tetragonal Be2GeO4 [I-42d, no. 122], bands: hse06, direction: fastest, kelvin: 300, field: 100, length: 50 by ensemble Monte Carlo (on r²SCAN's valleys corrected by HSE06) -> peak electron drift velocity 2.21 10⁷ cm/s, E-field to attain 90% of max. electron velocity 760 kV/cm, electric field at peak electron drift velocity 1200 kV/cm, drop in electron drift velocity from its peak to its value at twice the peak field 22 %, electron drift velocity at 100 kV/cm 0.99 10⁷ cm/s, average energy per electron in an electric field of 100 kV/cm 0.058 eV
tetragonal AgGaGeSe4 [I-4, no. 82], bands: hse06, direction: fastest, kelvin: 300, field: 100, length: 50 by ensemble Monte Carlo (on r²SCAN's valleys corrected by HSE06) (remark: still rising where the simulation ends) -> peak electron drift velocity 1.14 10⁷ cm/s
orthorhombic AsGaS3Zn3 [Pmm2, no. 25], bands: hse06, direction: fastest, kelvin: 300, field: 100, length: 50 by ensemble Monte Carlo (on r²SCAN's valleys corrected by HSE06) -> peak electron drift velocity 1.69 10⁷ cm/s, E-field to attain 90% of max. electron velocity 38 kV/cm, drop in electron drift velocity from its peak to its value at twice the peak field 19 %, electron drift velocity at 100 kV/cm 1.45 10⁷ cm/s, average energy per electron in an electric field of 100 kV/cm 0.513 eV, transient electron drift velocity averaged over the initial 50 nm at 100 kV/cm 2.41 10⁷ cm/s
tetragonal BeCd2S4Zn [I-4, no. 82], bands: hse06, direction: fastest, kelvin: 300, field: 100, length: 50 by ensemble Monte Carlo (on r²SCAN's valleys corrected by HSE06) -> peak electron drift velocity 1.93 10⁷ cm/s, E-field to attain 90% of max. electron velocity 72 kV/cm, electric field at peak electron drift velocity 96 kV/cm, drop in electron drift velocity from its peak to its value at twice the peak field 32 %, electron drift velocity at 100 kV/cm 1.93 10⁷ cm/s, average energy per electron in an electric field of 100 kV/cm 0.420 eV
Li4Zn5In2SnN8 [P-42m], bands: hse06, direction: fastest, kelvin: 300, field: 300, length: 50 by ensemble Monte Carlo (on r²SCAN's valleys corrected by HSE06) -> peak electron drift velocity 3.36 10⁷ cm/s, E-field to attain 90% of max. electron velocity 51 kV/cm, transient electron drift velocity averaged over the initial 50 nm at 300 kV/cm 4.81 10⁷ cm/s, electron drift mobility in the field direction from Monte Carlo simulation 2600 cm² V⁻¹ s⁻¹
orthorhombic BiO4Sc [Cmmm, no. 65], bands: hse06, direction: fastest, kelvin: 300, field: 300, length: 50 by ensemble Monte Carlo (on r²SCAN's valleys corrected by HSE06) -> peak electron drift velocity 2.39 10⁷ cm/s, E-field to attain 90% of max. electron velocity 200 kV/cm, drop in electron drift velocity from its peak to its value at twice the peak field 12 %, electron drift velocity at 300 kV/cm 2.39 10⁷ cm/s, average energy per electron in an electric field of 300 kV/cm 0.282 eV, transient electron drift velocity averaged over the initial 50 nm at 300 kV/cm 2.44 10⁷ cm/s
ZnBeS2 [Pmn21], bands: hse06, direction: fastest, kelvin: 300, field: 100, length: 50 by ensemble Monte Carlo (on r²SCAN's valleys corrected by HSE06) -> peak electron drift velocity 1.58 10⁷ cm/s, E-field to attain 90% of max. electron velocity 98 kV/cm, drop in electron drift velocity from its peak to its value at twice the peak field 9 %, electron drift velocity at 100 kV/cm 1.44 10⁷ cm/s, average energy per electron in an electric field of 100 kV/cm 0.095 eV, transient electron drift velocity averaged over the initial 50 nm at 100 kV/cm 1.39 10⁷ cm/s
tetragonal ordered BeTe0.25Se0.75 [I-42m, no. 121], bands: hse06, direction: fastest, kelvin: 300, field: 100, length: 50 by ensemble Monte Carlo (on r²SCAN's valleys corrected by HSE06) -> peak electron drift velocity 1.66 10⁷ cm/s, E-field to attain 90% of max. electron velocity 98 kV/cm, drop in electron drift velocity from its peak to its value at twice the peak field 12 %, electron drift velocity at 100 kV/cm 1.50 10⁷ cm/s, average energy per electron in an electric field of 100 kV/cm 0.104 eV, transient electron drift velocity averaged over the initial 50 nm at 100 kV/cm 1.44 10⁷ cm/s
MgZnTe2 [R3m], bands: hse06, direction: fastest, kelvin: 300, field: 100, length: 50 by ensemble Monte Carlo (on r²SCAN's valleys corrected by HSE06) -> peak electron drift velocity 1.52 10⁷ cm/s, E-field to attain 90% of max. electron velocity 23 kV/cm, transient electron drift velocity averaged over the initial 50 nm at 100 kV/cm 2.69 10⁷ cm/s, electron drift mobility in the field direction from Monte Carlo simulation 820 cm² V⁻¹ s⁻¹
tetragonal AlBeInS4 [I-4, no. 82], bands: hse06, direction: fastest, kelvin: 300, field: 100, length: 50, height: 0.67 by ensemble Monte Carlo (on r²SCAN's valleys corrected by HSE06, with an input set by hand) (remark: with an input chosen by hand) -> peak electron drift velocity 1.52 10⁷ cm/s, E-field to attain 90% of max. electron velocity 120 kV/cm, electric field at peak electron drift velocity 180 kV/cm, drop in electron drift velocity from its peak to its value at twice the peak field 24 %, electron drift velocity at 100 kV/cm 1.27 10⁷ cm/s, average energy per electron in an electric field of 100 kV/cm 0.089 eV
tetragonal CdMgP4Sn2 [I-4, no. 82], bands: hse06, direction: fastest, kelvin: 300, field: 100, length: 50, height: 0.53 by ensemble Monte Carlo (on r²SCAN's valleys corrected by HSE06, with an input set by hand) (remark: with an input chosen by hand) -> peak electron drift velocity 1.94 10⁷ cm/s, E-field to attain 90% of max. electron velocity 13 kV/cm, electric field at peak electron drift velocity 19 kV/cm, drop in electron drift velocity from its peak to its value at twice the peak field 29 %, electron drift velocity at 100 kV/cm 0.78 10⁷ cm/s, average energy per electron in an electric field of 100 kV/cm 0.606 eV
hexagonal BeLiP [P63mc, no. 186], bands: hse06, direction: fastest, kelvin: 300, field: 100, length: 50, deformation: 0.5 by ensemble Monte Carlo (on r²SCAN's valleys corrected by HSE06, with an input set by hand) (remark: with an input chosen by hand) -> peak electron drift velocity 1.55 10⁷ cm/s, E-field to attain 90% of max. electron velocity 140 kV/cm, drop in electron drift velocity from its peak to its value at twice the peak field 16 %, electron drift velocity at 100 kV/cm 1.25 10⁷ cm/s, average energy per electron in an electric field of 100 kV/cm 0.074 eV, transient electron drift velocity averaged over the initial 50 nm at 100 kV/cm 1.20 10⁷ cm/s
zincblende silicon carbide, bands: hse06, direction: fastest, kelvin: 300, field: 100, length: 50 by ensemble Monte Carlo (on r²SCAN's valleys corrected by HSE06) -> peak electron drift velocity 2.65 10⁷ cm/s, E-field to attain 90% of max. electron velocity 160 kV/cm, drop in electron drift velocity from its peak to its value at twice the peak field 18 %, electron drift velocity at 100 kV/cm 2.13 10⁷ cm/s, average energy per electron in an electric field of 100 kV/cm 0.106 eV, transient electron drift velocity averaged over the initial 50 nm at 100 kV/cm 1.98 10⁷ cm/s
orthorhombic InKOS [I212121, no. 24], bands: hse06, direction: fastest, kelvin: 300, field: 100, length: 50 by ensemble Monte Carlo (on r²SCAN's valleys corrected by HSE06) -> peak electron drift velocity 1.56 10⁷ cm/s, E-field to attain 90% of max. electron velocity 220 kV/cm, electron drift velocity at 100 kV/cm 0.75 10⁷ cm/s, average energy per electron in an electric field of 100 kV/cm 0.055 eV, transient electron drift velocity averaged over the initial 50 nm at 100 kV/cm 0.72 10⁷ cm/s, electron drift mobility in the field direction from Monte Carlo simulation 91 cm² V⁻¹ s⁻¹
monoclinic AsGe2In4Mg2P7 [Cm, no. 8], bands: hse06, direction: fastest, kelvin: 300, field: 100, length: 50 by ensemble Monte Carlo (on r²SCAN's valleys corrected by HSE06) -> peak electron drift velocity 1.68 10⁷ cm/s, E-field to attain 90% of max. electron velocity 10 kV/cm, electric field at peak electron drift velocity 15 kV/cm, drop in electron drift velocity from its peak to its value at twice the peak field 27 %, electron drift velocity at 100 kV/cm 0.77 10⁷ cm/s, average energy per electron in an electric field of 100 kV/cm 0.389 eV
tetragonal Cd2S4Se4Si3 [P-4, no. 81], bands: hse06, direction: fastest, kelvin: 300, field: 100, length: 50 by ensemble Monte Carlo (on r²SCAN's valleys corrected by HSE06) -> peak electron drift velocity 1.07 10⁷ cm/s, E-field to attain 90% of max. electron velocity 120 kV/cm, electron drift velocity at 100 kV/cm 0.91 10⁷ cm/s, average energy per electron in an electric field of 100 kV/cm 0.089 eV, transient electron drift velocity averaged over the initial 50 nm at 100 kV/cm 0.87 10⁷ cm/s, electron drift mobility in the field direction from Monte Carlo simulation 140 cm² V⁻¹ s⁻¹
tetragonal AgAl2LiTe4 [I-4, no. 82], bands: hse06, direction: fastest, kelvin: 300, field: 100, length: 50 by ensemble Monte Carlo (on r²SCAN's valleys corrected by HSE06) -> peak electron drift velocity 0.96 10⁷ cm/s, E-field to attain 90% of max. electron velocity 19 kV/cm, drop in electron drift velocity from its peak to its value at twice the peak field 20 %, electron drift velocity at 100 kV/cm 0.62 10⁷ cm/s, average energy per electron in an electric field of 100 kV/cm 0.226 eV, transient electron drift velocity averaged over the initial 50 nm at 100 kV/cm 0.92 10⁷ cm/s
hexagonal BaZnOS (barium zinc oxysulfide) [P63mc, no. 186], bands: hse06, direction: fastest, kelvin: 300, field: 100, length: 50 by ensemble Monte Carlo (on r²SCAN's valleys corrected by HSE06) -> peak electron drift velocity 1.73 10⁷ cm/s, E-field to attain 90% of max. electron velocity 170 kV/cm, electric field at peak electron drift velocity 240 kV/cm, drop in electron drift velocity from its peak to its value at twice the peak field 29 %, electron drift velocity at 100 kV/cm 1.08 10⁷ cm/s, average energy per electron in an electric field of 100 kV/cm 0.063 eV
monoclinic BiO4Y [C2/c, no. 15], bands: hse06, direction: fastest, kelvin: 300, field: 300, length: 50 by ensemble Monte Carlo (on r²SCAN's valleys corrected by HSE06) -> peak electron drift velocity 2.01 10⁷ cm/s, E-field to attain 90% of max. electron velocity 250 kV/cm, drop in electron drift velocity from its peak to its value at twice the peak field 18 %, electron drift velocity at 300 kV/cm 1.93 10⁷ cm/s, average energy per electron in an electric field of 300 kV/cm 0.182 eV, transient electron drift velocity averaged over the initial 50 nm at 300 kV/cm 1.91 10⁷ cm/s
chalcopyrite In0.5Ga0.5P, bands: hse06, direction: fastest, kelvin: 300, field: 100, length: 50, height: 0.17 by ensemble Monte Carlo (on r²SCAN's valleys corrected by HSE06, with an input set by hand) (remark: with an input chosen by hand) -> peak electron drift velocity 1.27 10⁷ cm/s, E-field to attain 90% of max. electron velocity 5.6 kV/cm, drop in electron drift velocity from its peak to its value at twice the peak field 14 %, electron drift velocity at 100 kV/cm 0.97 10⁷ cm/s, average energy per electron in an electric field of 100 kV/cm 0.367 eV, transient electron drift velocity averaged over the initial 50 nm at 100 kV/cm 2.12 10⁷ cm/s
AsP [P3m1], bands: hse06, direction: fastest, kelvin: 300, field: 100, length: 50, screening: 0.019 by ensemble Monte Carlo (on r²SCAN's valleys corrected by HSE06, with an input set by hand) (remark: with an input chosen by hand, with couplings borrowed from higher states) -> peak electron drift velocity 1.20 10⁷ cm/s, E-field to attain 90% of max. electron velocity 41 kV/cm, drop in electron drift velocity from its peak to its value at twice the peak field 9 %, electron drift velocity at 100 kV/cm 1.15 10⁷ cm/s, average energy per electron in an electric field of 100 kV/cm 0.295 eV, transient electron drift velocity averaged over the initial 50 nm at 100 kV/cm 1.64 10⁷ cm/s
monoclinic Ag2In4Se7 [C2, no. 5], bands: hse06, direction: fastest, kelvin: 300, field: 20, length: 50 by ensemble Monte Carlo (on r²SCAN's valleys corrected by HSE06) -> peak electron drift velocity 1.63 10⁷ cm/s, E-field to attain 90% of max. electron velocity 14 kV/cm, electric field at peak electron drift velocity 19 kV/cm, drop in electron drift velocity from its peak to its value at twice the peak field 32 %, electron drift velocity at 20 kV/cm 1.63 10⁷ cm/s, average energy per electron in an electric field of 20 kV/cm 0.355 eV
MgIn4P4Te [Imm2], bands: hse06, direction: fastest, kelvin: 300, field: 100, length: 50 by ensemble Monte Carlo (on r²SCAN's valleys corrected by HSE06) -> peak electron drift velocity 2.19 10⁷ cm/s, E-field to attain 90% of max. electron velocity 12 kV/cm, electric field at peak electron drift velocity 17 kV/cm, drop in electron drift velocity from its peak to its value at twice the peak field 31 %, electron drift velocity at 100 kV/cm 0.91 10⁷ cm/s, average energy per electron in an electric field of 100 kV/cm 0.839 eV
monoclinic HfO8Sn3 [P2/m, no. 10], bands: hse06, direction: fastest, kelvin: 300, field: 300, length: 50 by ensemble Monte Carlo (on r²SCAN's valleys corrected by HSE06) -> peak electron drift velocity 2.54 10⁷ cm/s, E-field to attain 90% of max. electron velocity 330 kV/cm, electric field at peak electron drift velocity 460 kV/cm, drop in electron drift velocity from its peak to its value at twice the peak field 31 %, electron drift velocity at 300 kV/cm 2.17 10⁷ cm/s, average energy per electron in an electric field of 300 kV/cm 0.163 eV